DFT results

amorphous Si37Se63 by r²SCAN+rVV10 (remark: a learned potential made the glass) -> average Se Born effective charge Z* -1.17 e, average Si Born effective charge Z* 2.00 e
amorphous 83.7TiO₂·16.3Ta₂O₅ by r²SCAN+rVV10 (remark: a learned potential made the glass) -> average O Born effective charge Z* -2.63 e, average Ta Born effective charge Z* 6.56 e, average Ti Born effective charge Z* 5.32 e
amorphous Hf₁₆.₆₇Ti₁₆.₆₇O₆₆.₆₇ (at.%) by r²SCAN+rVV10 (remark: a learned potential made the glass) -> average Hf Born effective charge Z* 5.23 e, average O Born effective charge Z* -2.56 e, average Ti Born effective charge Z* 4.99 e
amorphous 70.5HfO₂·24.2TiO₂·5.3Nb₂O₅ by r²SCAN+rVV10 (remark: a learned potential made the glass) -> average Hf Born effective charge Z* 5.19 e, average Nb Born effective charge Z* 5.76 e, average O Born effective charge Z* -2.51 e, average Ti Born effective charge Z* 4.75 e
amorphous (ZnO)₀.₇₆(HfO₂)₀.₂₄ by r²SCAN+rVV10 (remark: a learned potential made the glass) -> average Hf Born effective charge Z* 4.82 e, average O Born effective charge Z* -2.22 e, average Zn Born effective charge Z* 2.11 e
amorphous 50.4CaO-27.3Al₂O₃-9.2BaO-2.2Y₂O₃-4.8B₂O₃-6.2MgO (mol%) by r²SCAN+rVV10 (remark: a learned potential made the glass) -> average Y Born effective charge Z* 3.52 e
amorphous 76SnO₂·19.8WO₃·4.2In₂O₃ by r²SCAN+rVV10 (remark: a learned potential made the glass) -> average In Born effective charge Z* 3.52 e, average O Born effective charge Z* -2.00 e, average Sn Born effective charge Z* 4.17 e, average W Born effective charge Z* 5.22 e
amorphous 51ZnO·30GeO₂·19WO₃ by r²SCAN+rVV10 (remark: a learned potential made the glass) -> average Ge Born effective charge Z* 3.46 e, average O Born effective charge Z* -1.87 e, average W Born effective charge Z* 4.97 e, average Zn Born effective charge Z* 2.31 e
amorphous 51.5Al₂O₃·48.5BaO by r²SCAN+rVV10 (remark: a learned potential made the glass) -> average Al Born effective charge Z* 2.53 e, average Ba Born effective charge Z* 2.61 e, average O Born effective charge Z* -1.91 e
amorphous 52.4GeO₂·19Nb₂O₅·28.6SiO₂ by r²SCAN+rVV10 (remark: a learned potential made the glass; the cells have voids) -> average Ge Born effective charge Z* 3.54 e, average Nb Born effective charge Z* 5.28 e, average O Born effective charge Z* -1.91 e, average Si Born effective charge Z* 3.61 e
amorphous Ge₁₄Si₃₆S₅₀ by r²SCAN+rVV10 (remark: a learned potential made the glass) -> average Ge Born effective charge Z* 0.90 e, average S Born effective charge Z* -1.53 e, average Si Born effective charge Z* 1.82 e
amorphous 60.2ZrO₂·16.9Al₂O₃·19.3HfO₂·3.6Nb₂O₅ by r²SCAN+rVV10 (remark: a learned potential made the glass) -> average Al Born effective charge Z* 3.07 e, average Hf Born effective charge Z* 4.97 e, average Nb Born effective charge Z* 5.92 e, average O Born effective charge Z* -2.40 e, average Zr Born effective charge Z* 5.08 e